Calculated properties

At the PBEsol level, W2MoGeC4 in P3m1 (-1% biaxial strain in the (11-20) plane) (remark: without LO-TO splitting) shows a highest zone-center phonon frequency of 745 cm⁻¹.
According to HSE06+D3, Au2N2C2SO in Pm, no. 6 (+2% biaxial strain in the (001) plane) (remark: without LO-TO splitting) has a highest zone-center phonon frequency of 2319 cm⁻¹.